Simulation summary

1. ZrF₂ + OH dissociation channel of the isolated ZrF₂(OH) molecule: ωB97M-V//ωB97X-D3(BJ) (remark: not checked against measurements; a ground state's spin is unsure) bond dissociation energy (BDE) at 0 K 5.76 eV
2. aqueous oxidation of the Si-Si bond of Si(AsH2)(SiH3)(OH)-SiH3 (a cluster model of silicon with arsenic) by HO2⁻, 3 further explicit waters, etchant at 1 mol/L, multistep oxidation: PBE0-D3(BJ)/SMD//B3LYP-D4 (remark: this method missed its lab check; the change with temperature is unreliable) log10 of the per-bond transition state theory rate in s⁻¹ at 80 °C in 1 M etchant 6.5
3. first intermediate in the aqueous cleavage of the Ti-N bond of Ti(OOH)(OH)2-NHTi(OH)3 (a cluster model of titanium nitride in peroxide) by H3PO4, 3 further explicit waters, etchant at 1 mol/L, a path on which the metal first binds the new group; at this point: with the bond whole and a new group other than water on the metal: B3LYP-D4/C-PCM distance between the central Ti and the leaving N 2.165 Å
4. 3R-MoS2 [R3m], O on S's site, on the 3a site with 3 Mo neighbours at a mean 2.40 Å: r2SCAN+rVV10 Bader charge on O for defect charge state q = 0 -1.05 e
5. Pca2_1 ZrO₂:Sn with 3.12% Sn on the cation sublattice and 3.12% uncompensated O vacancies on the O sublattice, stress-free, one quasi-random Zr31SnO62 cell, uniform polarization reversal through the tetragonal structure: HSE06 on r2SCAN+rVV10 geometries (remark: not checked against measurements; the reversed state isn't stable) barrier toward the tetragonal phase 24.0 meV per formula unit
6. the reaction CH2CH* → C2H2* + H* on Al/Ir-terminated IrAl(110): optB88-vdW//rev-vdW-DF2 (remark: not checked against measurements) ΔE of reaction with adsorbates at infinite separation -0.53 eV
7. SiHCl/CoSi₂(110) with mixed Co/Si termination: r2SCAN+rVV10//rev-vdW-DF2 (remark: the same calculation in rev-vdW-DF2 missed its lab check) formation energy E_f with respect to gaseous SiH₄, HCl and H₂ -1.70 eV
8. the gas-phase dissociative ionization e⁻ + BH2(OtBu) → BH2⁺ + OtBu + 2 e⁻: r2SCAN-D4//ωB97X-D3(BJ) (remark: not checked against measurements) thermodynamic threshold energy at 0 K 14.26 eV